## NaLiMn₃S₄ in Fmm2, no. 42
r²SCAN results
remark: the magnetic order is undecided
largest local moment: 4.13 Bohr magnetons
magnetisation μ_0M: 0.00 T
energy by which FM order is favored over the best competing order: -336.1 meV per magnetic atom